Calculated properties

ωB97M-V//ωB97X-D3(BJ) predicts that the gas-phase dissociative ionization e⁻ + GaMe2(hfac) → GaMe2⁺ + hfac + 2 e⁻ (hfac: hexafluoroacetylacetonato) (remark: not checked against measurements) has a thermochemical threshold energy at 0 K of 10.77 eV.
B2GP-PLYP-D3(BJ)//ωB97X-D3(BJ) gives the gas-phase DEA reaction YCl$_2$(SH) + e⁻ → YCl(SH) + Cl⁻ (remark: not checked against measurements) a thermochemical threshold energy at 0 K of 1.78 eV.